Simulation summary

| Formula | Case | Method | Remark | Result |
|---|---|---|---|---|
| CH3CO adsorbed on Rh(100) | - | RPBE//rev-vdW-DF2 | the same calculation in rev-vdW-DF2 missed its lab check | reaction energy to form it from the gases CH₄, H₂O and H₂ 2.14 eV |
| O interstitial in amorphous In-Zn-O (In:Zn = 1:3) | site hosting a peroxide (O–O) dimer at q = 0, O neighbours Zn at 1.98, 2.00 Å, partner O neighbours Zn at 1.99 Å and In at 2.14 Å, n-type limit with EF at the CBM, O chemical potential from ½O₂ | HISS | a learned potential made the glass; not checked against measurements, and a related check on crystals missed; one site in one model | defect formation energy E^f[X^q] for q = 0 0.64 eV |